Simulation summary

[r²SCAN+rVV10] Na7LiCd4SnGe3S16 [P1]: density = 3.09 g/cm³, energy above competing phases = 27 meV/atom, cohesive energy = 3.42 eV/atom
[r²SCAN+rVV10] AgMn5As2 [Amm2]: net magnetic moment = 0.0 μB/atom
[r2SCAN meta-GGA] CrCl [I4/mmm], (110) slab (remark: perhaps lowered by a distortion): surface energy = 0.2 J/m2
[r2SCAN meta-GGA] OsBa2C2 [P4122]: net magnetic moment = 0.0 μB/atom
[r2SCAN meta-GGA] Mn6Nb6Ge4BAs [P-62m]: formation energy = -0.5 eV/atom
[r2SCAN meta-GGA] InFeO3 [R3m]: shear modulus = 71 GPa, Young's modulus = 190 GPa
[r²SCAN+rVV10] CoVSb [F-43m]: formation energy = -0.2 eV/atom
[HSE06 fit to orders] copper metasilicate [Pnma], transition: Néel: mean-field Néel temperature by the fit to orders in HSE06 = 34 K, Curie-Weiss temperature by the fit to orders in HSE06 = -37 K, magnon bandwidth by the fit to orders in HSE06 = 19 meV, magnon speed by the fit to orders in HSE06 = 6.0 km/s
[r²SCAN+U] Mn3Fe9O16 [P21/m]: bulk modulus = 174 GPa
[PBEsol+DMFT at 600 K with a fixed double counting, paramagnetic] 1T-VSe2 [P-3m1], double counting: fixed, kelvin: 600: paramagnet's gap by DMFT = 0.0 eV, mass enhancement by DMFT = 1.70, electronic heat capacity coefficient γ by DMFT, per formula unit = 12.5 mJ/(mol K²), paramagnet's largest lasting local moment along one axis by DMFT = 0.70 μB, largest instantaneous local moment along one axis by DMFT = 1.95 μB
[r2SCAN meta-GGA] Li2MnN2 [P42/nmc], (112) surface (remark: perhaps lowered by a distortion): surface energy = 0.4 J/m2
[r²SCAN+U] BaLaMnF7 [P21/c]: theoretical least direct gap = 4.70 eV
[r2SCAN meta-GGA] Mo3N4 [Pbcn]: formation energy = -0.6 eV/atom
[r2SCAN meta-GGA] W4YB [Cm] (remark: the magnetic order is undecided): largest atomic moment = 0.20 μB, magnetisation = 0.00 T, size of the spin polarisation at Fermi level = 0.00 %, lead of parallel spins over the best other order = -2 meV per magnetic atom
[r²SCAN+rVV10] zinc blende indium antimonide [F-43m]: density = 5.67 g/cm³, energy above competing phases = -183 meV/atom, cohesive energy = 2.92 eV/atom; vs measured: density = 5.78 g/cm³ (300 K), cohesive energy = 2.8 eV per atom (zincblende)
[r²SCAN+rVV10] La2SnS [R-3m]: bulk modulus = 60 GPa